In2BNP2 [Cm] (-0.75% uniaxial strain along [001]) was studied in MACE-MPA-0 (machine-learned potential), where its volume equals 17.3 Å^3/atom.
Hg3Mg2OTe4 [R3m] was studied in GGA-PBEsol, where its lowest ω_opt(Γ) (< 0 if imaginary) equals -134.0 cm^-1.
In2Ge2S7 [C2/m] was studied in vdW-DF-cx, where its volume equals 24.8 Å^3/atom.
Within r²SCAN, Li4Cs2Br5Cl [I-42m] is found to have a max. Γ phonon freq. (computed cell) of 374.9 cm^-1 and a ΔH_mix relative to CsLi2Br3 (P-4m2) and CsLi2Cl3 (P-4m2) of -3.785 meV/atom.
Within AK13, ordered Rb0.6Li0.4I [Immm] is found to have a ⟨ε∞⟩ of 2.698 and a polarization-averaged long-wavelength refractive index of 1.643.
Within r²SCAN, In3P2As [Pmm2] is found to have a volume of 26.6 Å^3/atom.
Ag5Ni2 [C2/m] was studied in r²SCAN, where its formation energy from the elements equals 0.22 eV/atom.
Within HSE, AlAuZr [F-43m] (+2% (001) biaxial strain) is found to have a computed minimum direct band gap of 0.714 eV.